## Sr3Ca5In2Bi2 (Fmm2)
SCAN results
remark: doubtful: it includes the strain energy of another functional's geometry
formation energy referenced to the P4mm phases of Ca4InBi and Sr4InBi: -20.62 meV/atom